DFT results

Compound, Space group, Method, Calculated width of the largest electronic gap close to EF [eV], Calculated energy of the lowest unoccupied state relative to the highest occupied state [eV]
Si3CO8, C2, r²SCAN, 6.629, 6.629